At the v2-sregTM level, monoclinic intermetallic V6Mo (#12) shows a density of states within about 0.2 eV of the Fermi level of 1.481 states/eV per atom.

At the r2SCAN+SOC level, triclinic Ag3Br2Cl2(100) surface (#2) (film 7.8 angstroms in thickness) (remark: doubtful: it includes the strain energy of another functional's geometry) shows a surface energy of 0.24 J/m².

According to DFT (LDA), a freestanding sheet of monoclinic SnBiSbTe4 (#10) (thickness of 2 layers) has a theoretical band gap of 0.51 eV.

According to DFT-r2SCAN, Ge substituting for Sn (site 4 of 4) in Ag9Cu3Sn4 (Pm) (1 in 8) has a lattice constant a of 5.916 Å, a lattice constant b of 4.668 Å, a lattice constant c of 10.15 Å, a mean distance from the doped site to its 12 nearest neighbours of 2.932 Å and a change in volume per atom of -0.974 %.

According to DFT (LDA), orthorhombic Mn2PAs(100) surface (#31) (film 9.7 angstroms in thickness) has a density of states within about 0.2 eV of the Fermi level of 0.531 states/eV per atom, a spin polarisation near the Fermi level of -38.79 % and a largest spin moment on one atom of 3.180 μB.

According to DFT-PBEsol, Au4In3SnSb4 (Cm) has a density of states within about 0.4 eV of the Fermi level of 0.387 states/eV per atom.

At the DFT-HSE06 level, cubic PuB12 (plutonium boride) (#225) shows a theoretical band gap of 0.00 eV.

According to SG4, monoclinic HfTa5C6 (hafnium tantalum carbide) (#12) has a density of states within about 0.4 eV of the Fermi level of 0.280 states/eV per atom.

At the PBEsol+D3 level, a (100)-oriented surface of tetragonal BaMgO2 (barium magnesium oxide) (#129) (film 7.8 angstroms in thickness) (remark: doubtful: it includes the strain energy of another functional's geometry) shows a surface energy of 1.12 J/m².

At the r2SCAN+D3(BJ) level, the neutral V(P) defect (site 4 of 4) in orthorhombic P (#38) (simulation box of 24 atoms) shows a mean outward shift of the defect site's first shell of neighbours of -0.153 Å and a largest shift of a host atom of 0.801 Å.

At the DFT-PBEsol level, monoclinic RhSbO4 (#14) shows a theoretical band gap of 0.30 eV.

According to DFT-PBEsol, orthorhombic intermetallic MoPt2(110) surface (#71) (film 6.8 angstroms in thickness) has a density of states within about 0.2 eV of the Fermi level of 0.796 states/eV per atom.

According to DFT-PBEsol, the neutral V(Mo) defect (site 3 of 3) in monoclinic intermetallic Mo3Co2PtAl2 (#6) (simulation box of 32 atoms) has a mean outward shift of the defect site's first shell of neighbours of -0.074 Å and a largest shift of a host atom of 0.285 Å.

According to DFT (LDA), the neutral V(Ni) defect (site 1 of 4) in hexagonal Ni7Ge4 (nickel germanide) (#187) (simulation box of 33 atoms) has a density of states within about 0.4 eV of the Fermi level of 0.544 states/eV per atom.

According to mBEEF, a (11-20)-oriented surface of rhombohedral Sc2InSe (scandium indium selenide) (#166) (film 7.3 angstroms in thickness) has a work function of 3.45 eV.

At the DFT-r2SCAN level, rhombohedral Li7TaO6 (lithium tantalum oxide) (#146) shows a lattice constant a of 5.510 Å and a lattice constant c of 14.58 Å.